Simulation summary

Crystal; Symmetry; System; Functional; Remark; Result
BeZn3O4(010) surface; Pmn2_1; outermost layer Zn2O2, subsurface BeO, from the bulk band edges; DFT-r2SCAN; -; electron affinity 4.06 eV
Nb3TaLi4O12; R3; Ti(Ta) center; r²SCAN with HSE06 band edges; further charges may be stable; luminescence band width at 300 K for capture of an electron by the defect with charge 0 0.67 eV
YAP (yttrium monoaluminate); -; Al(i) center; DFT-HSE06; further charges may be stable; "transition level ε(3+/2+) measured from the VBM 4.72 eV; transition level ε(3+/2+) measured down from the CBM 2.71 eV; transition level ε(2+/+) measured from the VBM 4.81 eV; transition level ε(2+/+) measured down from the CBM 2.62 eV"
beta-Ga2O3; C2/m; Hf on Ga's site next to interstitial O; DFT-r2SCAN; -; "metastable transition level ε(+/0) measured from the VBM 1.57 eV; metastable transition level ε(0/-) measured from the VBM 1.50 eV"